Simulation summary

Calculations on Ba2 Ge1 In1 Mg1 Si1 (space group Cm) with revPBE+D3(BJ) (remark: doubtful: it includes the strain energy of another functional's geometry) yield a mixing energy relative to Ba2MgInGe2 and Ba2MgInSi2 in the Pmm2 structure of 0.267 meV per atom.